Calculated properties

r²SCAN+U gives rhombohedral Ni2Fe3Sb(PO4)6 (No. 146) an elastic constant (C15) of 0.4 GPa.
r²SCAN predicts that La5Sn3Cl (P63/mcm) has an elastic constant (C11) of 114 GPa, an elastic constant (C12) of 38.9 GPa, an elastic constant (C13) of 34.0 GPa, an elastic constant (C33) of 72.2 GPa and an elastic constant (C44) of 33.1 GPa.
r²SCAN predicts that tetragonal intermetallic V3PdAu (No. 107) has an elastic constant (C11) of 191 GPa, an elastic constant (C12) of 130 GPa, an elastic constant (C13) of 140 GPa, an elastic constant (C33) of 196 GPa, an elastic constant (C44) of 78.5 GPa and an elastic constant (C66) of 73.3 GPa.
r²SCAN predicts that tetragonal intermetallic Pd2Zn2In (No. 127) has an elastic constant (C11) of 166 GPa, an elastic constant (C12) of 116 GPa, an elastic constant (C13) of 102 GPa, an elastic constant (C33) of 123 GPa, an elastic constant (C44) of 51.7 GPa and an elastic constant (C66) of 31.6 GPa.
r²SCAN gives orthorhombic intermetallic MgIrAl2 (No. 63) an elastic constant (C11) of 117 GPa, an elastic constant (C12) of 74.6 GPa, an elastic constant (C13) of 89.4 GPa, an elastic constant (C22) of 144 GPa, an elastic constant (C23) of 70.0 GPa and an elastic constant (C33) of 140 GPa.
r²SCAN+rVV10 predicts that monoclinic C10H12I4N2Pb (No. 14) has an elastic constant (C44) of 8.5 GPa, an elastic constant (C55) of 5.3 GPa, an elastic constant (C66) of 5.3 GPa, an elastic constant (C15) of 2.2 GPa, an elastic constant (C25) of -0.6 GPa and an elastic constant (C35) of -0.2 GPa.
r²SCAN+U gives orthorhombic ZnCoSnO4 (zinc cobalt tin oxide) (No. 74) an elastic constant (C44) of 86.8 GPa, an elastic constant (C55) of 72.6 GPa and an elastic constant (C66) of 47.8 GPa.
r²SCAN predicts that orthorhombic intermetallic La2Pd4Zn3 (No. 64) has an elastic constant (C11) of 141 GPa, an elastic constant (C12) of 71.3 GPa, an elastic constant (C13) of 83.9 GPa, an elastic constant (C22) of 137 GPa, an elastic constant (C23) of 82.5 GPa and an elastic constant (C33) of 138 GPa.